DFT results

| Crystal | System | Theory | Remark | Calculated change in the gap between the host-like VBM and CBM on doping [eV] |
|---|---|---|---|---|
| crystalline germanium (Fd-3m) doped to 1.4×10²¹ cm⁻³ with substitutional carbon (3.12 atomic percent) | periodic dopants in charge state q = 0, undoped lattice parameters from r2SCAN, w/o SOC, CB edge taken as Ec(L) | r2SCAN | the same calculation in HSE06 missed its lab check; other states lie between the host-like edges; the band edge that is followed isn't the host's outermost in this method; the doped cell is a semimetal | -0.120 |
| GaN (P63mc) with S on 2.08% of the N sites (9.2×10²⁰ cm⁻³) | periodic array of neutral dopants, at the undoped r2SCAN lattice, no spin-orbit coupling | r2SCAN | the same calculation in HSE06 missed its lab check | 0.022 |
| 2H-WS2 (P63/mmc) with N on 2.08% of the S sites (7.7×10²⁰ cm⁻³) | bulk layered crystal, periodic array of neutral dopants, at the undoped r2SCAN+rVV10 lattice, no spin-orbit coupling | TASK on r2SCAN+rVV10 geometries | the same calculation in HSE06 missed its lab check | -0.123 |
| Te-doped 3C-SiC (F-43m) with 3.7% of the Si sites substituted (1.8×10²¹ cm⁻³) | periodic dopant array, charge state q = 0, cell fixed to the undoped r2SCAN lattice, local symmetry -43m, no SOC | TASK on r2SCAN geometries | the same calculation in HSE06 missed its lab check; another form is close in energy, and other methods may prefer it | -0.204 |
| bulk Ge (Fd-3m) containing C_Ge defects at a site fraction of 0.463% (2.0×10²⁰ cm⁻³) | periodic dopants in charge state q = 0, undoped lattice parameters from r2SCAN, w/o SOC, CB edge taken as Ec(L) | r2SCAN | the same calculation in HSE06 missed its lab check; other states lie between the host-like edges; the band edge that is followed isn't the host's outermost in this method | -0.025 |
| 2H-stacked WS₂ (P63/mmc) in which chlorine substitutes for 1.56% of the sulfur atoms (impurity density 5.7×10²⁰ cm⁻³) | layered bulk crystal, periodic neutral dopants, pristine r2SCAN+rVV10 cell, no SOC | r2SCAN on r2SCAN+rVV10 geometries | the same calculation in HSE06 missed its lab check | -0.057 |
| GaN:Be (P6₃mc) with [Be] = 6.1×10²⁰ cm⁻³ (1.39% of Ga sites) | neutral dopants arranged periodically, fixed undoped r2SCAN cell, without spin-orbit interaction | TASK on r2SCAN geometries | the same calculation in HSE06 missed its lab check | -0.012 |
| Ge (Fd-3m) with Sb on 1.85% of the Ge sites (8.1×10²⁰ cm⁻³) | periodic array of neutral dopants, at the undoped r2SCAN lattice, no spin-orbit coupling, conduction band edge taken at L | r2SCAN | the same calculation in HSE06 missed its lab check; the band edge that is followed isn't the host's outermost in this method | -0.001 |
| SnO₂ (P42/mnm) heavily doped with Ti to 1.7×10²¹ cm⁻³ (6.25% substitution of Sn) | neutral dopants arranged periodically, fixed undoped r2SCAN cell, without spin-orbit interaction | LAK on r2SCAN geometries | the same calculation in HSE06 missed its lab check | 0.151 |
| heavily sulfur-doped InAs (F-43m, 1.1×10²¹ dopant atoms/cm³ on 6.25% of the arsenic sites) | non-SOC calculation, ordered array of charge-neutral dopants, undoped r2SCAN+rVV10 cell parameters | HSE06 on r2SCAN geometries | this method missed its lab check | -0.085 |
| heavily tin-doped SiGe (F-43m, 1.5×10²¹ dopant atoms/cm³ on 6.25% of the silicon sites) | atomically ordered alloy, neutral dopants on a regular lattice, r2SCAN cell of the dopant-free crystal, SOC off | HSE06 on r2SCAN geometries | this method missed its lab check | -0.061 |
| bulk ZnO (P63mc) in which silicon occupies 6.25% of the zinc positions (impurity density 2.6×10²¹ cm⁻³) | neutral dopants arranged periodically, fixed undoped r2SCAN cell, without spin-orbit interaction | r2SCAN | the same calculation in HSE06 missed its lab check | -0.302 |
| 2H-stacked WSe₂ (P63/mmc) in which tantalum substitutes for 3.12% of the tungsten atoms (impurity density 5.0×10²⁰ cm⁻³) | layered bulk crystal, periodic neutral dopants, pristine r2SCAN+rVV10 cell, no SOC | TASK on r2SCAN+rVV10 geometries | the same calculation in HSE06 missed its lab check | -0.040 |
| 2H-stacked WS₂ (P63/mmc) in which tantalum substitutes for 4.17% of the tungsten atoms (impurity density 7.7×10²⁰ cm⁻³) | layered bulk crystal, periodic neutral dopants, pristine r2SCAN+rVV10 cell, no SOC | TASK on r2SCAN+rVV10 geometries | the same calculation in HSE06 missed its lab check | -0.061 |
| aluminum-doped 4H-SiC (P6_3mc) containing 1.3×10²¹ cm⁻³ of substitutional Al_C (2.78% of that sublattice) | charge-neutral periodic doping, quasicubic site bonded to 4 silicon atoms, cell fixed to the undoped r2SCAN lattice, dopant site symmetry 3m, no spin-orbit interaction | HSE06 on r2SCAN geometries | not checked against measurements; another form is close in energy, and other methods may prefer it | 0.248 |
| InGaZnO₄:Tl (R3m) at a doping concentration of 7.7×10²⁰ cm⁻³ (6.25% of In replaced) | Ga and Zn on separate crystal planes, periodically arranged neutral dopants, cell fixed to the undoped r2SCAN one, spin-orbit interaction omitted | TASK on r2SCAN geometries | the same calculation in HSE06 missed its lab check | -0.141 |
| ZnO (P63mc) with Ge on 1.39% of the Zn sites (5.9×10²⁰ cm⁻³) | periodic array of neutral dopants, at the undoped r2SCAN lattice, no spin-orbit coupling | r2SCAN | the same calculation in HSE06 missed its lab check | -0.096 |
| Si (Fd-3m) with N on 3.12% of the Si sites (1.5×10²¹ cm⁻³) | periodic array of neutral dopants, at the undoped r2SCAN lattice, site symmetry 3m, no spin-orbit coupling | TASK on r2SCAN geometries | not checked against measurements; another form is close in energy, and other methods may prefer it; other states lie between the host-like edges | 0.050 |
| heavily doped β-Ga₂O₃ (C2/m) in which Ti occupies 2.5% of the Ga positions (N_Ti = 9.5×10²⁰ cm⁻³) | neutral dopant in a periodic supercell, site coordinated by 6 O, undoped r2SCAN lattice parameters, without SOC | TASK on r2SCAN geometries | the same calculation in HSE06 missed its lab check; other states lie between the host-like edges | 0.089 |
| Si3Ge (P-4m2) with C on 2.08% of the Ge sites (2.5×10²⁰ cm⁻³) | ordered alloy, periodic array of neutral dopants, at the undoped r2SCAN lattice, no spin-orbit coupling | TASK on r2SCAN geometries | the same calculation in HSE06 missed its lab check | 0.006 |
| Si (Fd-3m) with Te on 1.85% of the Si sites (9.2×10²⁰ cm⁻³) | periodic array of neutral dopants, at the undoped r2SCAN lattice, no spin-orbit coupling | HSE06 on r2SCAN geometries | this method missed its lab check | -0.108 |
| P-doped 2H-WSe₂ (P63/mmc, 6.25% of Se sites substituted, 2.0×10²¹ cm⁻³) | layered bulk crystal, periodic neutral dopants, pristine r2SCAN+rVV10 cell, no SOC | TASK on r2SCAN+rVV10 geometries | the same calculation in HSE06 missed its lab check | -0.312 |
| bulk GaAs (F-43m) in which 1.56% of the gallium sites are occupied by zinc (impurity density 3.4×10²⁰ cm⁻³) | neutral dopants arranged periodically, fixed undoped r2SCAN cell, without spin-orbit interaction | r2SCAN | the same calculation in HSE06 missed its lab check | -0.017 |
| bulk Si (Fd-3m) containing Sn_Si defects at a site fraction of 1.56% (7.7×10²⁰ cm⁻³) | neutral dopants arranged periodically, fixed undoped r2SCAN cell, without spin-orbit interaction | r2SCAN | the same calculation in HSE06 missed its lab check | -0.037 |